| Formula | Symmetry | Case | Functional | Remark | Result |
|---|---|---|---|---|---|
| H-covered (0001) surface of 4H-SiC | - | reaction SiH2Cl2(g) + H* → SiH2Cl* + HCl(g) (exchange with a surface group; the two bonds swap partners) at a surface Si atom, 0.98 nm² supercell | r2SCAN+rVV10 | - | length of the newly formed Si-Si bond in the product 2.42 Å |
| neutral Sr atom interacting with a neutral Os atom in vacuum | - | zero of energy at infinitely separated atoms, lowest electronic state obtained | scalar-relativistic CCSD(T) | not checked against measurements; lacks spin-orbit coupling, which matters here; less sure, as one determinant describes the pair poorly | interatomic potential at 2.2 Å -0.266 eV |
| cubic ZrN | #225 | Ag impurity, chemical potentials bounded by the elemental phases or spontaneous vacancy formation, competing compounds not considered | r²SCAN | this method missed its lab check | Zr-rich equilibrium activation enthalpy of diffusion via V_Zr, with its most stable site as the zero of energy 5.57 eV; Zr-rich equilibrium activation enthalpy of diffusion via V_N, with its most stable site as the zero of energy 3.67 eV; N-rich equilibrium activation enthalpy of diffusion via V_Zr, with its most stable site as the zero of energy 3.35 eV; N-rich equilibrium activation enthalpy of diffusion via V_N, with its most stable site as the zero of energy 10.32 eV |
| InGaZnO4 (amorphous, 6.9 surface OH per nm²) | - | Cl atom (in Cl4HOSi2; bonded to Si; one of 4 alike) of the adsorbed product of the step O-Si(SiCl3)Cl2* + H2O → O-Si(SiCl3)Cl(OH)* + HCl (earlier: Si2Cl6 binds at O-H and loses Cl as HCl; SiCl3 = trichlorosilyl), surface concentration Γ = 0.86 nm⁻² | PBEsol ΔSCF on r2SCAN+rVV10 geometries | not checked against measurements; one small patch, and a learned potential made the glass; the surface is metastable, as it has a lower form; the product may have lower forms | EB(Cl 2p3/2) − EB(Cl 2p3/2, Cl bonded to Si in Si2Cl6 gas) -1.39 eV |
| gas-phase reaction BiCl2 → BiCl + Cl | - | - | a collision-limit estimate on ωB97M-V//PBE0-D3(BJ) | not checked against measurements; spin-orbit coupling is treated only roughly | upper bound on log10(k∞/s⁻¹) at 200 °C -13.5; upper bound on log10(k∞/s⁻¹) at 300 °C -8.5; upper bound on log10(k∞/s⁻¹) at 400 °C -5.0 |
| bare Ru(0001) | - | inhibitor layer of dichlorodimethylsilane (bound by SiMe2Cl2 → SiC2H5Cl2* + ½ H2), 1.57 nm² cell | rev-vdW-DF2//r2SCAN+rVV10 | r2SCAN+rVV10 missed its lab check on layers' densities and losses; a molecule has in effect broken | coverage-dependent reaction energy per added molecule (0.6 to 1.3 molecules per nm²) -1.32 eV; coverage-dependent reaction energy per added molecule (1.3 to 1.9 molecules per nm²) -0.48 eV |
| aqueous conversion of [Cu(C6H5O2)(H2O)3]⁺ (square pyramidal, doublet, ligand bound by 1 phenolic O and 1 phenolic OH, protonated at coordinated phenolic O) to [Cu(C6H5O2)(H2O)5]⁺ (octahedral, doublet, ligand bound by 1 phenolic O, protonated at phenolic O) | - | balanced by liquid water; ligand, in any protonation state: catecholate | ωB97M-V/SMD//B3LYP-D4 with no outer waters | not checked against measurements | standard-state Gibbs free energy change (25 °C) 12.1 kJ mol⁻¹ |
| the gas-phase reaction SiCl(CH3)3 + Si(OH)3(Si(OH)3) → Si(CH3)3(Si(OH)3) + SiCl(OH)3 | - | second reactant: a molecular model of an oxygen vacancy, which is an Si-Si bond; surface modeled: silica | ωB97M-V//ωB97X-D3(BJ) | another of the model's groups binds in the highest saddle, which may lie too low | ratio of the Eckart tunneling-corrected to the uncorrected rate constant for the highest TS at 100 °C 1; ratio of the Eckart tunneling-corrected to the uncorrected rate constant for the highest TS at 200 °C 1; ratio of the Eckart tunneling-corrected to the uncorrected rate constant for the highest TS at 300 °C 1; ratio of the Eckart tunneling-corrected to the uncorrected rate constant for the highest TS at 400 °C 1 |
| amorphous Ga-Zn mixed oxide with a molar Ga-to-Zn ratio of 1:1 | - | interstitial H (charge 0; as H on metal; nearest metals Zn at 1.7 Å, Zn at 1.9 Å, Ga at 3.1 Å, Zn at 3.4 Å and Ga at 3.6 Å) | HSE06 on r2SCAN geometries | not checked against measurements; a learned potential made the glass; the structure isn't a minimum in HSE06; this form is never the stable one in HSE06 | root-mean-square width of the entire electron spin resonance spectrum arising from indium, gallium and hydrogen hyperfine interactions 14.6 mT; standard deviation of the complete electron paramagnetic resonance line shape from hyperfine coupling to all indium, gallium and hydrogen nuclei but the single largest contributor 2.0 mT; normalized participation ratio of the spin density (~160-atom cell) 0.037 |
| dissociation of adsorbed SiClI3 into SiClI2* and I* on Si-terminated TaSi2(10-12) | - | - | r2SCAN+rVV10//rev-vdW-DF2 | not checked against measurements; the surface itself rearranges | reaction energy relative to isolated adsorbed species, without coadsorbate interactions -1.68 eV |
| the reaction Mo((CH3)3CN)2(N(CH3)2)2* → Mo((CH3)3CN)(N(CH3)2)2* + (CH3)3CN* on Mo(110) precovered with 9.1 O per nm² | - | 1.75 nm² cell | r2SCAN+rVV10//rev-vdW-DF2 | the same calculation in rev-vdW-DF2 missed its lab check on clean surfaces' barriers; the layer rearranges into a higher form than its reference, and a lower one may exist | ETS − EIS, with the adsorbed reactant as initial state 0.36 eV |
| low quartz (SiO2) | - | O_i-O_i complex, charge -1, spin 1/2, about C1 symmetry, nucleus: Si with 4 O at 1.59 to 1.63 Å, 3.21 Å from the atom with the most spin | HSE | the isotropic part lacks core polarization | ²⁹Si a_iso -0.03 MHz; anisotropic ²⁹Si hyperfine constant b (A∥ = a + 2b) -0.53 MHz |